Calculated properties

Formula  Symmetry  System  Theory  Remark  Result
Mo6 Ta2 W1  C2/m  (001) facet, film thickness 9.8 Å  GGA-PBEsol  -  density of states within about 0.2 eV of the Fermi energy 0.791 states/eV per atom
Hf2 In1 N1 Ti1  P4/mmm  W dopant on a Ti site, 1-in-6 replacement  HSE  doubtful: it includes the strain energy of another functional's geometry  substitutional energy 1.62 eV
Al3 As1 P1 Sb1  C2221  -  r²SCAN+D3(BJ)  doubtful  CBM effective mass 0.31 m_0
ZrMo4  I4/m  (100) surface, 14.3 Å film  SG4  -  density of states within about 0.2 eV of the Fermi energy 0.811 states/eV per atom
Co2 Mo1 Ti3  -  (101) thin film, slab thickness ca. 9 Å, Miller indices {310} in the underlying cubic lattice, Ru substitution at the outermost Co positions  GGA-PBEsol  -  mean nearest-neighbour distance 2.484 Å; thickness t measured between outermost atomic centres 7.303 Å; distance from a substituent to the closest unsubstituted atom of the slab 2.392 Å
Cu4Zn2Si2TeSe7  P1  close pair  PBEsol+D3(BJ)  doubtful: the cells may differ in a second way, such as a distortion that only some of them made, so their differences needn't come from the stated change  calculated largest E_g near the Fermi energy 0.356 eV; calculated HOMO-LUMO energy gap ΔE_HL 0.356 eV
Nb1 Rh5  Cmmm  -  HISS  -  density of states within about 0.2 eV of the Fermi energy 0.446 states/eV per atom
As1 Ca1 Cl1 Zn1  R-3m  -  HSE06+D3  -  calculated band gap 1.80 eV